DFT results

crystal & case & functional & remark & result \\
\hline
CF$_{2}$ at the mono-H-terminated Si(111) surface, one H per topmost Si & coverage 0.87 per nm², reacted: CHF2 (with H from the surface, on Si) & ωB97M-V//r²SCAN+rVV10 & not checked against measurements; other products may be lower & reactive adsorption energy from the gas (negative if exothermic) -2.57 eV \\
CHOH* → COH* + H* on the Si-terminated (10$\bar{1}$1) surface of hexagonal MoSi$_{2}$ & - & RPBE//rev-vdW-DF2 & the barrier may be too low, as DFT didn't follow the whole path & activation barrier from the adsorbed reactant 0.97 eV \\
amorphous In-Ga-Zn oxide (In:Ga:Zn = 1:2:1) & O vacancy holding one H (charge 0; as H on metal; the missing O was bonded to 2 Ga and 1 Zn; nearest metals Ga at 1.6 Å, Zn at 2.1 Å, Ga at 2.3 Å, Ga at 3.1 Å and Zn at 3.1 Å) & HSE06 on r²SCAN geometries & not checked against measurements; a learned potential made the glass; this form is never the stable one in HSE06 & standard deviation of the whole ESR pattern from In, Ga and H hyperfine splittings 59.9 mT; standard deviation of the whole ESR pattern from In, Ga and H hyperfine splittings (without the nucleus that adds most) 4.1 mT; participation ratio of the spin (as a share of a cell of about 170 atoms) 0.037 \\
amorphous SiBCN containing 8 atomic percent hydrogen (modeled as Si$_{28}$B$_{24}$N$_{54}$C$_{8}$H$_{10}$) & one Ne atom, at one cell's bottleneck, in a ring of 8 Si, 3 B and 11 N atoms, centred 1.97 Å from the nearest atom of the undisturbed glass, closest contact Ne to H 2.06 Å & transition-state theory on r²SCAN+rVV10 & not checked against measurements; the glass is a bond-switching model; uncertain by an order of magnitude or more; a real film may be far more permeable & log10 of the permeability in mol/(m s Pa) (that cell's, dilute gas, 25 °C) -20.3; log10 of the permeability in mol/(m s Pa) (that cell's, dilute gas, 200 °C) -17.9; log10 of the permeability in mol/(m s Pa) (that cell's, dilute gas, 400 °C) -16.6 \\
amorphous InGaZnO4 of low density (5.53 g/cm³) & O atom (bonded to 1 Ga and 3 Zn at 1.91 to 2.27 Å), defect-free, quenched sample 8 & r²SCAN with semicore states & such values missed their lab check; a learned potential made the glass; the sign means little, as η is near 1 & quadrupole coupling C_Q of ¹⁷O 2.80 MHz \\
reaction ScCp2Cl(g) + 2 [AlCl3]2(g) + 7 H2(g) → Al3Sc(s) + AlCl(g) + 2 CpH(g) + 12 HCl(g) & - & RPBE//rev-vdW-DF2 & this method missed its lab check, putting depositions too far uphill & electronic reaction energy 15.82 eV; reaction free energy with each gas at 1 bar (200 °C) 12.08 eV; reaction free energy with each gas at 1 bar (300 °C) 11.30 eV; reaction free energy with each gas at 1 bar (400 °C) 10.54 eV \\
GaN & Cr-for-Ga substitution (CrGa), charge 0, spin 3/2, about C1 symmetry, nucleus: N with 3 Ga at 1.95 Å and 1 Cr at 1.96 Å, 1.96 Å from the atom with the most spin & HSE & - & net p spin on the atom (in its PAW sphere) -0.024 electrons \\
a-In–Ga–Zn–O with cation ratio In:Ga:Zn = 4:2:3 & O atom (bonded to 2 In and 2 Zn; 2.87 Å from the defect) at an O vacancy (charge +2; the missing O was bonded to 2 In, 1 Ga and 1 Zn; nearest metals Ga at 2.0 Å, In at 2.1 Å, In at 2.5 Å, Zn at 2.6 Å and Zn at 3.2 Å) & r²SCAN & not checked against measurements; a learned potential made the glass; without the cell's charged background, about 0.2 eV higher per unit of positive charge; with the core hole its sign may differ & initial-state O 1s binding-energy shift (relative to its element's mean in the defect-free film) -0.49 eV; initial-state O 1s binding-energy shift (relative to the same atom without the defect) 0.18 eV \\